Calculated properties

* Sc$_3$Si (space group Pm$\bar{3}$m, No. 221): HSE06 hybrid DFT D(E) averaged from about 0.2 eV below to about 0.2 eV above E$_F$ 1.521 states/eV per atom, ⟨v$_F$⟩ 2.801 10⁵ m/s
* wurtzite BeO (space group P63mc): DD-r²SCANH computed minimum direct band gap 11.51 eV [expt.: band gap 10.5 eV (300 K, average over anisotropy)]
* F$_6$GeKLa (space group P3, No. 143): HSE06 hybrid DFT computed minimum direct band gap 6.782 eV, hole effective mass (harmonic mean over directions) 2.924 m_e, Hill shear modulus 21.17 GPa, Young's modulus (Voigt–Reuss–Hill average) 53.40 GPa, elastic constant C$_{11}$ 62.26 GPa, elastic constant C$_{12}$ 21.17 GPa
* ordered Ba$_{0.5}$Ca$_{0.5}$ZnGe (space group P$\bar{3}$m1, No. 164), lattice parameters set to BaCaZn$_2$Sn$_2$ values: HSE06 hybrid DFT (remark: without LO-TO splitting) highest-frequency Γ mode without LO–TO splitting 164 1/cm